{"formula": "Cl4 Cu1 Rb2", "sg": "Cmce, no. 64", "xc": "r2SCAN0", "bulk modulus [GPa]": 19}